First-principles data

r²SCAN predicts that CoGa<sub>7</sub>Al<sub>24</sub>N<sub>32</sub> [No. 8] has a bulk modulus of 207 GPa.
r²SCAN gives Fe5Co6Ga [Immm] a bulk modulus of 203 GPa.